Si₂N₂O in No. 36, hydrogen interstitial, q = +1, point group C1 by r2SCAN meta-GGA => H–N bond length at the defect 1.036 angstrom, d(H···O) from the defect H to the closest acceptor it faces 2.414 angstrom, net spin magnetic moment 0 μB
P21/c-phase ZrO₂ with 12.5% of the cation sites taken by Sc and 6.25% of the anion sites taken by F, fully relaxed, single Zr₂₈Sc₄O₆₀F₄ SQS by r2SCAN+rVV10 (remark: not checked against measurements) => pseudocubic short-axis length 5.143 angstrom, intermediate edge length of the pseudocubic cell 5.201 angstrom, maximum pseudocubic lattice parameter 5.313 angstrom
TiN in Fm-3m, I trapped at a vacancy of N, I next to 6 Ti and 12 N by r2SCAN meta-GGA => I vibrational energy ħω (lowest of three modes, frozen host lattice) 30 meV, second-lowest of the three local vibrational mode energies of I (host atoms fixed) 30 meV, vibrational quantum hν of I in a rigid host (stiffest of three modes) 30 meV
gaseous Hf(NMe2)(OH)3, name: (dimethylamido)trihydroxohafnium by r2SCAN-D4//ωB97X-D3(BJ) (remark: not checked against measurements) => vertical ionization energy 7.73 eV, adiabatic ionization potential 7.22 eV
w-GaN:Sc with Sc at 41.7% of cation sites, filling adjacent (0001) cation layers successively, Ga₂₈Sc₂₀N₄₈ cell at zero stress, most favorable ferroelectric switching path found without constraints in 48 formula units by DFT-LDA (remark: not checked against measurements) => activation barrier for ferroelectric switching 71.7 meV per formula unit
Ni₃Sn in No. 59, in the setting with a < b by PBEsol + Boltzmann transport (remark: the same calculation in r2SCAN missed its lab check) => phonon-limited electrical resistivity along a at 295 K 6.49 μΩ·cm, b-axis phonon-limited resistivity at 295 K 8.97 μΩ·cm, electrical resistivity due to phonon scattering at 295 K, current along c 7.20 μΩ·cm, ρph,avg at 295 K (average over directions) 7.42 μΩ·cm
the aqueous cleavage of the Si-N bond of Si(NHSiH3)2(OH)-NHSiH3 (a cluster model of silicon nitride) by NH2OH (by its O), 3 further explicit waters, etchant at 1 mol/L, associative path by LC-ωPBE-D3(BJ)/SMD//B3LYP-D4 (remark: this method missed its lab check; the change with temperature is unreliable; ωB97M-V's Si-N barriers are far below those from measured etch rates) => log10 of the per-bond transition state theory rate in s⁻¹ at 80 °C in 1 M etchant 2.4
free-standing (100) slab of nonpolar orthorhombic (Pbcn) ZrO₂ with 6 cation layers, clean surfaces, biaxial strain ε = -1.5%, indices of the 5.0 × 5.6 × 5.2 Å bulk cell by LDA on r2SCAN+rVV10 geometries (remark: not checked against measurements) => ΔE_bulk of the parent crystal at the same strain vs. the strain-free m-phase (P21/c) 187.3 meV per cation
bare Co(0001), C atom (in C3H7ClSi; bonded to 2 H, C and Si) of reacted Si(nPr)Cl3 (split into C3H7ClSi (on Co) and 2 × Cl (on Co)), coverage 1.19 per nm² by RPBE ΔSCF on r2SCAN+rVV10 geometries (remark: its lab check passed, but had no case like this; other products may be lower) => C 1s binding energy (referenced to the Fermi level, calibrated to one measured line) 283.92 eV
β-Si₃N₄(0001) with a mixed termination of 6.0 NH₂ nm⁻² and 6.0 NH nm⁻², etch step (*N)2(*NH)Si(OCH3) + HF(g) → (*N)2SiF(OCH3)···*NH2 (HF adding across the Si-N back bond (to *NH)), computational cell spanning 1.50 nm² in the surface plane by transition-state theory on HSE06-D3(BJ)//r2SCAN+rVV10 with a ωB97M-V cluster correction (remark: r2SCAN+rVV10 missed its lab check on barriers) => base-10 logarithm of the reaction rate in s⁻¹ per unoccupied site, starting from the gaseous reactant at 1 Torr and 250 °C -5.7, base-10 logarithm of the reaction rate in s⁻¹ per unoccupied site, starting from the gaseous reactant at 1 Torr and 600 °C -2.5, log10 of the elementary-step rate constant in s⁻¹ from the adsorbed state at T = 25 °C -13.3, log10 of the elementary-step rate constant in s⁻¹ from the adsorbed state at T = 250 °C -2.3, log10 of the elementary-step rate constant in s⁻¹ from the adsorbed state at T = 600 °C 3.6
rock-salt MgO, substitutional calcium on the magnesium site, neutral, defect concentration 1 × 10²⁰ cm⁻³ by HSE06 (partly with r2SCAN force constants) + T-matrix and Boltzmann transport (remark: the same calculation in r2SCAN missed its lab check) => lattice contribution to the thermal conductivity at 200 K 76.2 W/(m·K), lattice contribution to the thermal conductivity at 400 K 35.8 W/(m·K), lattice contribution to the thermal conductivity at 600 K 22.8 W/(m·K)
amorphous SiO₂ surface bearing 4.1 OH groups per nm², reaction [C4H12NSi]* + Ru(cymene)(chd) → [C4H12NSi]Ru(cymene)* + chd (Ru(cymene)(chd) = (1,3-cyclohexadiene)(p-cymene)ruthenium) at a full inhibitor layer of bis(dimethylamino)dimethylsilane (bound by SiMe2(NMe2)2 + H* → SiC4H12N* + C2H7N; 2.1 per nm²), surface cell area 1.45 nm², p = 10 Pa by transition-state theory on r2SCAN+rVV10 (remark: not checked against measurements; a spectator ligand has slipped on or left its metal; no saddle was found; one patch of a glass that a learned potential made; the products lie above the transition state; the slab has a lower form; with estimated vibrations) => base-10 logarithm of the per-site net rate in s⁻¹ at 150 °C, assuming no competing reactions -31.5, base-10 logarithm of the per-site net rate in s⁻¹ at 250 °C, assuming no competing reactions -25.5, base-10 logarithm of the per-site net rate in s⁻¹ at 350 °C, assuming no competing reactions -21.4
amorphous In-Ga-Zn oxide (In:Ga:Zn = 2:1:3), Ga atom (bonded to 5 O; to 4 O without the defect; 3.98 Å from the defect) at an O vacancy (charge +2; the missing O was bonded to 1 In and 2 Zn; nearest metals Zn at 2.2 Å, Zn at 2.3 Å, In at 2.4 Å, Zn at 3.1 Å and In at 3.1 Å) by HSE06 on r2SCAN geometries (remark: such values missed their lab check; a learned potential made the glass) => quadrupole interaction constant C_Q of the ⁷¹Ga nucleus 14.9 MHz
W(110) (bare) versus the hydroxylated monoclinic ZrO₂(-111) surface (4.5 bridging OH groups per nm²), initial uptake of tetrakis(dimethylamido)hafnium after the inhibitor bis(dimethylamino)dimethylsilane (100 Pa; a layer with a one-molecule gap in each cell wherever it stays), gas-phase precursor at a pressure of 10 Pa by transition-state theory on optB88-vdW//r2SCAN+rVV10 (no better than guessing on published processes) (remark: r2SCAN+rVV10 missed its lab check on sticking probabilities; first steps on ideal surfaces, not a film's selectivity; this approach missed its lab check on selectivity; uptake on W(110) may be too high) => log10(R_W(110)/R_ZrO₂) for uptake at 150 °C 0.0, log10(R_W(110)/R_ZrO₂) for uptake at 250 °C 0.0
amorphous Na2Si2O5, reaction Si-O + H2O → Si-OH + H-O of one molecule with one Si-O bond, mean over 3 typical bonds by rev-vdW-DF2 on r2SCAN+rVV10 geometries (remark: barely checked against measurements; a learned potential made the glass; probably about 0.2 eV too low, to judge by coupled cluster on molecules; the search is unsure in glasses with a metal; at some sites the attacked bond doesn't fully break; at some sites it includes a lasting rearrangement of the glass; at some sites a higher saddle may lie on the way) => TS energy (relative to the isolated molecule and bare glass) 1.15 eV
diffusion of the Ni self-interstitial along the Σ7 (321)[-111] symmetric tilt grain boundary in CsCl-type NiAl by r2SCAN meta-GGA (remark: not checked against measurements) => ΔE_seg (reference: same defect in bulk NiAl, negative = segregation favored) -3.33 eV
SiH2Cl2 adsorbed on Si(100)-(2×1), with one NH2 and one H on each dimer, and every NH2 on the same side of the row, coverage 0.85 per nm², reacted: split into SiNH4Cl (with NH2 from the surface, unbound) and Cl (on Si), 1 Si-Cl bond opened by ωB97M-V//r2SCAN+rVV10 (remark: not checked against measurements; other products may be lower) => adsorption energy of the reacted state relative to the gas-phase molecule (negative if exothermic) -0.79 eV
SiHCl on the Si-terminated (111) surface of C54-phase TiSi₂ by optB88-vdW//rev-vdW-DF2 (remark: the same calculation in rev-vdW-DF2 missed its lab check; some starts fell apart, so it may be short-lived) => E_f [SiH₄(g)/HCl(g)/H₂(g) reference] -1.28 eV
gas-phase reaction Ge(OiPr)4 + NH3 → Ge(NH2)(OiPr)3 + iPrOH by r2SCAN-D4//PBE0-D3(BJ) (remark: not checked against measurements; the barrier from the reactants' complex may be much higher) => ΔH^‡ at 298 K for one step, referenced to isolated reactants 61.2 kJ mol⁻¹
h-BN in P63/mmc, C on N's site by HSE06 hybrid DFT (remark: not checked against measurements) => lowest thermodynamically stable charge state -1 e
Ru in No. 194, Sb replacing Ru at the coherent twin interface with (10-12) twin plane by PBEsol on r2SCAN geometries (remark: not checked against measurements; the reference site may not be converged) => segregation energy at the smaller site in the fault plane (negative = bound) -0.280 eV, segregation energy at the lowest-energy site near the fault (negative = bound) -0.434 eV
gas-phase dissociative ionization e⁻ + SnMe3(dmae) → SnMe2(dmae) + CH3⁺ + 2 e⁻, dmae: 2-dimethylaminoethoxo by PBE0-D3(BJ)//ωB97X-D3(BJ) (remark: not checked against measurements) => thermodynamic threshold (T = 0 K) 12.67 eV
gaseous Te(SiH3)2, name: bis(silyl)tellurium by r2SCAN-D4//ωB97X-D3(BJ) (remark: not checked against measurements) => vertical ionization energy 8.44 eV, adiabatic ionization potential 8.17 eV, adiabatic EA 0.45 eV, vertical electron detachment energy of the anion 1.82 eV
clean (110) surface of tungsten, butanethiol adsorbed, surface cell area 1.13 nm², p = 10 Pa by transition-state theory on rev-vdW-DF2//r2SCAN+rVV10 (remark: this method missed its lab check on desorption) => log10 of the equilibrium fractional coverage by the intact molecule at 250 °C, ignoring reactions 0.0
zircon (ZrSiO₄), substitutional gold on the silicon site by HSE06 hybrid DFT => closest gold–oxygen distance, charge state +1 1.85 angstrom, magnitude of the Au displacement from its lattice site for defect charge +1 0.06 angstrom, closest gold–oxygen distance, charge state 0 1.90 angstrom, magnitude of the Au displacement from its lattice site for defect charge 0 0.01 angstrom, closest gold–oxygen distance, charge state -1 1.94 angstrom, magnitude of the Au displacement from its lattice site for defect charge -1 0.01 angstrom
wurtzite AlN with Nd on 33.3% of the cation sites, stress-free, one quasi-random Al32Nd16N48 cell by r2SCAN+rVV10 => crystal density 5.083 g/cm³, effective polar phonon frequency (⊥ c) 475 cm^-1, effective polar phonon frequency along c 420 cm^-1
Σ55 (9-52)[11-2] symmetric tilt grain boundary in bcc Mo by RPBE (remark: not checked against measurements) => work of separation into two free surfaces 3.84 J m⁻²
gaseous Si(nBu)Cl3⁻, doublet, anion of: butyltrichlorosilane by ωB97X-D3(BJ) => maximum Cl-Si-Cl angle 157 °
intermediate formed during F⁻-induced Ga–N scission of the GaN model cluster Ga(OH)₂(H₂O)-NHGa(OH)₂(H₂O) in water, 3 further explicit waters, etchant at 1 mol/L, a path on which the metal first binds the new group; at this point: with the bond whole and a new group other than water on the metal by ωB97M-V/SMD//B3LYP-D4 => Wiberg bond index of the Ga–N bond to the leaving group 0.56, IAO partial charge of the central Ga 1.40 e, intrinsic atomic orbital (IAO) charge of the departing nitrogen -0.95 e, Wiberg bond index (WBI) for the new Ga-F bond 0.57
BaPtAs₂ in No. 63, relaxed using the r2SCAN functional, c the shortest axis and b the longest by HSE06 + Boltzmann transport with a constant mean free path (remark: the same calculation in r2SCAN missed its lab check; so anisotropic that a polycrystal's value can lie far from the mean) => apparent carrier conc. n_Hall at 295 K (from magnitude of avg. RH) 2.21 ×10²² cm⁻³, μ_Hall/ℓ (T = 295 K, MFP ℓ in nm) 1.25 cm² V⁻¹ s⁻¹
the gas-phase oxidative addition IrCl3 + H2 → IrH2Cl3 by transition-state theory with Eckart tunneling on PBE0-D3(BJ)//ωB97X-D3(BJ) (remark: the same calculation in ωB97M-V missed its lab check on rates; a lower saddle may exist; needs a change of spin, so may be far slower; overstated, as the saddle lies below the reactants; may be far slower at low pressure; strong spin-orbit coupling is left out) => base-10 logarithm of the bimolecular rate constant in cm³ molecule⁻¹ s⁻¹ for the triplet path at 100 °C in the high-pressure limit -8.9, base-10 logarithm of the bimolecular rate constant in cm³ molecule⁻¹ s⁻¹ for the triplet path at 200 °C in the high-pressure limit -9.1, base-10 logarithm of the bimolecular rate constant in cm³ molecule⁻¹ s⁻¹ for the triplet path at 300 °C in the high-pressure limit -9.4, base-10 logarithm of the bimolecular rate constant in cm³ molecule⁻¹ s⁻¹ for the triplet path at 400 °C in the high-pressure limit -9.6
ZrO₂ (polar orthorhombic, Pca2_1) co-doped with Al on 6.25% and Si on 3.12% of cation sites, with charge-compensating vacancies on 1.56% of the O sublattice, fully relaxed, single Zr₂₉Al₂SiO₆₃ SQS by r2SCAN+rVV10 (remark: the polar phase is strongly distorted) => ⟨ε^S⟩, static relative permittivity 30.6, long-axis (a) static dielectric constant, strain-clamped 20.3, strain-clamped static dielectric constant εbb 29.5, static dielectric constant along the polar c axis at fixed strain 41.9